We ran HSE06-D3(BJ)//r²SCAN+rVV10 on the etch step (*Si)2GeF2 → the surface without it + GeF2(g) (GeF2 leaving; once the site has reacted with 1 F2; Ge in place of the reacting Si atom) on Si(100)-(2×1), with one F on each dimer atom (1.18 nm² cell) (remark: r2SCAN+rVV10 missed its lab check on barriers) and found that its activation barrier is 2.11 eV, its backward barrier from the adsorbed product state is 0.28 eV and its max_(i<j) (E_j − E_i) along the reaction path, including desorption is 2.41 eV. We ran HSE06-D3(BJ)//r²SCAN+rVV10 on the reaction O-Hf(C5H5)(NMe2)2* + NH2 → O-Hf(C5H5)(NMe2)(NMeCH2)* + NH3 (hydrogen abstraction by a radical; following O-H* + HfCp(NMe2)3 → O-Hf(C5H5)(NMe2)2* + HNMe2; the grafted Hf is bonded to one O of the surface) on SiO₂(101) surface (α-cristobalite) bearing 4.9 OH/nm² as single silanols (1.63 nm² cell) (remark: not checked against measurements; depends on whether the radical takes a hydrogen bond) and found that its activation barrier relative to the adsorbed state is 0.12 eV, its E_TS − E(separated reactants) is -0.05 eV, its backward barrier from the adsorbed products is 0.98 eV and its ΔE‡_overall, largest rise from any state to a subsequent one, desorption step included is 0.25 eV.